Calculated properties

formula & system & theory & remark & result \\
\hline
substrate-free ZrO$_2$ film 6 cation layers thick, cut parallel to the (111) plane of the monoclinic P21/c crystal & Sr-doped at the slab center, 1 Sr on Zr sites and 1 oxygen vacancy per 49 Å², unpassivated & LDA on r2SCAN+rVV10 geometries & not checked against measurements & E$_{sol}$ (from rock-salt SrO, releasing m-ZrO$_2$) 1.355 eV per Sr; unsigned change in vacuum-level step relative to the undoped film 0.28 eV \\
substrate-free Hf$_{0.5}$Zr$_{0.5}$O$_2$ film 6 cation layers thick, cut parallel to the (001) plane of the monoclinic P21/c crystal & Hf/Zr planar ordering, 2×1 surface supercell, bare, 1 Sr_Hf and 1 V_O per 53 Å² cell, dopants in the outermost cation layer at the face that was at the lower vacuum level before doping & PBEsol on r2SCAN+rVV10 geometries & not checked against measurements; includes a lasting rearrangement of the host & E$_{sol}$ (from rock-salt SrO, releasing m-HfO$_2$) -1.363 eV per Sr; change in the vacuum-level step ΔE$_{vac}$ due to doping (high-E$_{vac}$ minus low-E$_{vac}$ surface, labeled before doping) 1.26 eV \\
isolated TiO$_2$(101) slab of 6 cation layers cleaved from bulk anatase (I41/amd) & Sr-doped on Ti sites in a 2×1 cell, 1 Sr and 1 O vacancy per 39 Å² cell, bare, dopants in the outermost cation layer & one-shot HSE06 on r2SCAN+rVV10 orbitals and geometries & not checked against measurements; includes a lasting rearrangement of the host & solution energy (taking up rock-salt SrO and giving off rutile TiO2) 0.063 eV per Sr \\